Simulation summary

[PBEsol] Ni2 W1 (Cmcm), +1% biaxial strain in the (001) plane: N(E) within ~0.2 eV of E_F = 0.734 states/eV per atom, energy difference ΔE with respect to the unstrained lattice = 3.814 meV atom⁻¹, mean biaxial stress (tension positive) = 5.216 GPa
[LDA] Cu5 Pt4 Rh1 (C2/m): N(E) within ~0.2 eV of E_F = 0.876 states/eV per atom
[PBEsol] Co3 Mo4 Pt3 (P3m1): N(E) within ~0.2 eV of E_F = 1.048 states/eV per atom, near-E_F spin polarization = -20.98 %, maximum atom-resolved spin moment = 1.807 μ_B
[WC] MoNi2Zn (P4/mmm): N(E) within ~0.2 eV of E_F = 0.690 states/eV per atom, mean carrier speed at the Fermi energy = 3.704 10⁵ m/s
[PBEsol] Hg6 Mg2 Sr1 (Immm), +1.2% biaxial strain in the (001) plane: N(E) within ~0.2 eV of E_F = 0.374 states/eV per atom, energy difference ΔE with respect to the unstrained lattice = 1.004 meV atom⁻¹, mean biaxial stress (tension positive) = 0.552 GPa
[AM05] Au1 Rh7 (Fm-3m): N(E) within ~0.2 eV of E_F = 1.682 states/eV per atom
[LDA+SOC] Ni2SSe2 (R-3m): N(E) within ~0.2 eV of E_F = 0.624 states/eV per atom
[LAK] Mg2Lu2Pt3 (R-3m): N(E) within ~0.2 eV of E_F = 0.463 states/eV per atom
[r2SCAN] Ni1 Re5 (P4/mmm), on the lattice of Mn5Ni: N(E) within ~0.2 eV of E_F = 0.654 states/eV per atom
[r2SCAN] HfMnGaC (P-6m2), no spin: N(E) within ~0.2 eV of E_F = 0.822 states/eV per atom, E − E_FM (FM-initialized reference) = 468.6 meV per Mn atom
[optPBE-vdW] Hg2 Pb1 S4 Sn1 (Pmmm): N(E) within ~0.2 eV of E_F = 0.229 states/eV per atom
[PBEsol] Al1 Ta5 (Cmmm), +2.25% uniaxial strain along [010], other dimensions held: N(E) within ~0.2 eV of E_F = 0.968 states/eV per atom, energy difference ΔE with respect to the unstrained lattice = 7.301 meV atom⁻¹, tension-positive uniaxial stress = 5.982 GPa
[PBEsol] La3 Ru1 Sn1 (Pm-3m): N(E) within ~0.2 eV of E_F = 0.579 states/eV per atom, modulus of rigidity (Hill average) = 28.23 GPa, isotropic Young's modulus in the Voigt–Reuss–Hill (VRH) scheme = 73.11 GPa, single-crystal elastic constant C11 = 105.5 GPa, single-crystal elastic constant C12 = 36.32 GPa, single-crystal elastic constant C44 = 24.64 GPa
[PBEsol] Al6 Co1 Ti1 (P-6m2), on the lattice of CoCuAl6: N(E) within ~0.2 eV of E_F = 0.425 states/eV per atom
[HSE06] Ir1 Mo1 Ta1 V1 (F-43m): N(E) within ~0.2 eV of E_F = 0.644 states/eV per atom, mean carrier speed at the Fermi energy = 3.589 10⁵ m/s, modulus of rigidity (Hill average) = 121.3 GPa, isotropic Young's modulus in the Voigt–Reuss–Hill (VRH) scheme = 317.6 GPa, single-crystal elastic constant C11 = 471.2 GPa, single-crystal elastic constant C12 = 181.6 GPa
[r2SCAN] Mo1 Ni3 (Pmmn), +2.4% biaxial strain in the (010) plane: N(E) within ~0.2 eV of E_F = 0.672 states/eV per atom, energy difference ΔE with respect to the unstrained lattice = 18.50 meV atom⁻¹, mean biaxial stress (tension positive) = 10.50 GPa
[PBEsol] Ni4 Ti5 W1 (P4/mmm): N(E) within ~0.2 eV of E_F = 1.218 states/eV per atom
[HSE06] Na3GaTe4 (I-42m): N(E) within ~0.2 eV of E_F = 0.672 states/eV per atom
[LAK] Ag1 Ti7 (Fm-3m) (remark: doubtful: the average over energy may be far from the value at the Fermi level itself, and can even change the other way): N(E) within ~0.2 eV of E_F = 1.688 states/eV per atom
[LDA] MoCo3Si2 (P4/mmm), on the lattice of MoRu3Si2: N(E) within ~0.2 eV of E_F = 0.962 states/eV per atom, near-E_F spin polarization = 1.87 %, maximum atom-resolved spin moment = 0.535 μ_B
[LDA] Pt5NiCu4 (P4/mmm): N(E) within ~0.2 eV of E_F = 1.055 states/eV per atom, near-E_F spin polarization = -14.89 %, maximum atom-resolved spin moment = 0.630 μ_B
[WC] U2Ta (I4/mmm): N(E) within ~0.2 eV of E_F = 2.261 states/eV per atom, mean carrier speed at the Fermi energy = 2.096 10⁵ m/s
[r2SCAN] Ge1 O4 W1 (P4/mmm), at 3 GPa: N(E) within ~0.2 eV of E_F = 0.541 states/eV per atom
[rMS-RPBEl] S2 Se4 Ti1 W2 (P3m1): N(E) within ~0.2 eV of E_F = 0.254 states/eV per atom
[mBEEF] Co3 Cr1 V4 (P4/mmm): N(E) within ~0.2 eV of E_F = 0.611 states/eV per atom, near-E_F spin polarization = 62.40 %, maximum atom-resolved spin moment = 1.418 μ_B
[TPSS] Ta4Nb3 (P6/mmm), on the lattice of Ta4V3: N(E) within ~0.2 eV of E_F = 0.790 states/eV per atom
[r2SCAN] Cr2 Ta3 (I4/mmm), +3.6% biaxial strain in the (001) plane: N(E) within ~0.2 eV of E_F = 1.075 states/eV per atom, energy difference ΔE with respect to the unstrained lattice = 41.75 meV atom⁻¹, mean biaxial stress (tension positive) = 11.72 GPa
[LAK] Cu2 Sn1 (P6₃/mmc): N(E) within ~0.2 eV of E_F = 0.252 states/eV per atom
[PBEsol] Al2 Ni5 U1 (I4/mmm): N(E) within ~0.2 eV of E_F = 1.099 states/eV per atom, near-E_F spin polarization = 75.07 %, maximum atom-resolved spin moment = 0.990 μ_B
[r2SCAN-L] Hf4 N4 Zr1 (I4/m), -1.5% biaxial strain in the (001) plane (remark: doubtful: the average over energy may be far from the value at the Fermi level itself, and can even change the other way): N(E) within ~0.2 eV of E_F = 0.440 states/eV per atom
[SCAN+rVV10] Mn1 Pt2 Ti1 (P4/mmm), on the lattice of ZrMnPt2 (remark: doubtful): N(E) within ~0.2 eV of E_F = 0.715 states/eV per atom, mean carrier speed at the Fermi energy = 2.813 10⁵ m/s, near-E_F spin polarization = -80.50 %, maximum atom-resolved spin moment = 3.739 μ_B
[r2SCAN] Mo6 Ta2 Ti1 (P-31m): N(E) within ~0.2 eV of E_F = 0.667 states/eV per atom